A Ga atom (with a share of the trapped electrons; neighbours O at 1.85, 1.92 and 1.95 Å; nearest metal In at 2.62 Å; 2.16 Å from the defect) at an O vacancy holding one H (charge -1; as H on metal; the missing O was bonded to 1 In, 1 Ga and 2 Zn; nearest metals Zn at 1.8 Å, In at 2.0 Å, Ga at 2.2 Å, Zn at 2.3 Å and In at 3.4 Å) in a-InGaZnO₄ model prepared by cooling at 270 K/ps was studied in LAK ΔSCF on r2SCAN geometries (remark: not checked against measurements; a learned potential made the glass; it may ionize in a larger cell; metals trap two of the electrons, and in HSE06 such forms are almost never as stable as charge +1; includes a lasting rearrangement of the glass; without the cell's charged background, about 0.2 eV higher per unit of positive charge), where its core-electron binding energy shift ΔCEBE of Ga 2p from the Ga mean in the defect-free film equals -0.72 eV.